First-principles data

[r2SCAN] AlOs3Si2 in P-3m1, (10-13) surface: work function = 5.01 eV
[r2SCAN+rVV10] Sn3Zn2CdN6 in P31m: modulus of rigidity (G) = 55 GPa, Young modulus = 148 GPa
[r2SCAN] Ni3Fe in C2/m: calculated density = 8.87 g/cm3, E_hull (compound itself excluded from the hull) = 22 meV/atom, E_coh = 4.76 eV per atom, total density of states (TDOS) at EF = 0.58 per eV per atom
[r2SCAN] AlBeZnLiS4 in I-4: ε∞ (r2SCAN) = 4.65
[HSE06] YMn11Ge11O33(BO3) in P1: calculated density = 4.79 g/cm3
[HSE06] Cs8Hf2Zr2Ti11GeO35Te in P1: calculated direct band gap = 3.43 eV
[the study of a defect (r2SCAN, against HSE06's band edges)] TiAlAcSrO6 in R3m, gold in an interstitial position: defect formation energy at mid-gap under the most favorable growth conditions = 6.86 eV, interstitial incorporation energy of gold from its elemental phase, with the Fermi level at the centre of the band gap = 6.86 eV
[r2SCAN] GaRh2Sc in Fm-3m, (110) surface: surface formation energy = 1.84 J/m2